Task: estimate the r2SCAN result for the Ti2Se (100) surface in C2/m (6.9 Å thick).
Answer: E_surf 1.0 J/m^2

Q: What does HSE06 give for the IrLa2Ca (11-20) surface in R-3m (4.1 Å thick) (remark: doubtful: it includes the strain energy of another functional's geometry)?
A: The E_surf is 0.8 J/m^2.

Task: estimate the LDA result for the (11-20) surface of Sc3O in P6322 (13.9 Å film) (remark: doubtful: it includes the strain energy of another functional's geometry).
Answer: E_surf 1.8 J/m^2

Q: What does r2SCAN give for the (100) surface of NbNiAs in Pnma (12.5 Å film)?
A: The E_surf is 2.3 J/m^2.

Task: estimate the r2SCAN result for the Ru2SrO6 (11-20) surface in P-31m (10.5 Å thick).
Answer: E_surf 0.8 J/m^2

Task: estimate the r2SCAN result for the ZnMg3Ca (010) surface in P21/m (4.3 Å thick).
Answer: E_surf 0.8 J/m^2

Task: estimate the PBEsol result for the (001) surface of Rb2CdO2 in Pbcn (12.6 Å film).
Answer: E_surf 0.4 J/m^2

Q: What does LDA give for the InBaTeO6 (11-20) surface in P312 (8.2 Å thick) (remark: doubtful: it includes the strain energy of another functional's geometry)?
A: The E_surf is 1.1 J/m^2.

Task: estimate the r2SCAN result for the Ga2InP2Sb (010) surface in Cm (6.2 Å thick).
Answer: E_surf 0.7 J/m^2

Q: What does HISS+SOC give for the AgTaS2 (10-10) surface in P63/mmc (8.5 Å thick) (remark: doubtful: it includes the strain energy of another functional's geometry)?
A: The E_surf is 1.1 J/m^2.

Q: What does HSE06 give for the Zr2HfAl4C6 (10-11) surface in R-3m (8.6 Å thick) (remark: doubtful: it includes the strain energy of another functional's geometry)?
A: The E_surf is 2.8 J/m^2.

Q: What does PBEsol give for the Rh5Nb (100) surface in Cmmm (5.7 Å thick)?
A: The E_surf is 3.0 J/m^2.

Q: What does PBEsol give for the Cd3MgS3Se (010) surface in Cm (6.2 Å thick)?
A: The E_surf is 0.5 J/m^2.

Q: What does r2SCAN+SOC give for the (110) surface of TaPt5 in C2/m (14.1 Å film) (remark: doubtful: it includes the strain energy of another functional's geometry)?
A: The E_surf is 2.3 J/m^2.

Task: estimate the SevenNet-0 (machine-learned potential) result for the FeRuP4 (110) surface in P2/m (4.9 Å thick).
Answer: E_surf 0.5 J/m^2

Task: estimate the vdW-DF2 result for the CuAg6Au5 (001) surface in Immm (6.0 Å thick) (remark: doubtful: it includes the strain energy of another functional's geometry).
Answer: E_surf 0.5 J/m^2

Q: What does HSE06 give for the Mg3SSe2 (010) surface in Cc (6.2 Å thick)?
A: The E_surf is 0.6 J/m^2.

Task: estimate the TM result for the (010) surface of Sn5Se6 in C2/m (18.4 Å film) (remark: doubtful: it includes the strain energy of another functional's geometry).
Answer: E_surf 0.5 J/m^2

Q: What does MACE-MPA-0 (machine-learned potential) give for the Ru4VHf5 (101) surface in P4/mmm (12.6 Å thick) (remark: not the ground state)?
A: The E_surf is 2.6 J/m^2.

Task: estimate the PET-OMat-S (machine-learned potential) result for the CaAl2Si2-type Mg2BaAs2 (11-20) surface (13.4 Å thick).
Answer: E_surf 0.6 J/m^2

Q: What does PBEsol give for the (100) surface plane of actinium oxychloride (AcOCl) in P4/nmm (6.3 Å thick)?
A: The E_surf is 0.8 J/m^2.

Q: What does MACE-MPA-0 (machine-learned potential) give for the (001) surface of TaV2N in C2/m (5.6 Å film)?
A: The E_surf is 2.7 J/m^2.

Task: estimate the r2SCAN result for the Mn2AsSb (11-20) surface in P-6m2 (3.7 Å thick).
Answer: E_surf 0.6 J/m^2

Task: estimate the PBEsol result for the ZnCoY2 (110) surface in Fm-3m (12.0 Å thick).
Answer: E_surf 1.2 J/m^2

Q: What does PET-OMAD-S (machine-learned potential) give for the CrB-type strontium monogermanide (001) surface in Cmcm (10.3 Å thick)?
A: The E_surf is 0.7 J/m^2.

Q: What does HSE06 give for the (110) surface of AuCu3 in Pmmm (8.6 Å film) (remark: doubtful: it includes the strain energy of another functional's geometry)?
A: The E_surf is 1.1 J/m^2.

Q: What does r2SCAN give for the SnTa2O6 (110) surface in C2/m (14.1 Å thick) (remark: doubtful: the cells may differ in a second way, such as a distortion that only some of them made, so their differences needn't come from the stated change)?
A: The E_surf is 0.5 J/m^2.

Q: What does MACE-MPA-0 (machine-learned potential) give for the GaIn2PSb2 (11-20) surface in P3m1 (8.7 Å thick)?
A: The E_surf is 0.4 J/m^2.

Task: estimate the MACE-MPA-0 (machine-learned potential) result for the (110) surface of Mn4Co3Ni in P4/mmm (10.0 Å film).
Answer: E_surf 2.0 J/m^2

Task: estimate the vdW-DF3-opt2 result for the (001) surface of SrP2 in P21/c (5.9 Å film) (remark: doubtful: it includes the strain energy of another functional's geometry).
Answer: E_surf 0.7 J/m^2

Task: estimate the HSE06 result for the (11-20) surface of CaPdZnGa in R3m (6.5 Å film) (remark: doubtful: it includes the strain energy of another functional's geometry).
Answer: E_surf 0.9 J/m^2

Task: estimate the PBEsol result for the Mg2SrP2 (11-20) surface in P-3m1 (6.4 Å thick).
Answer: E_surf 1.0 J/m^2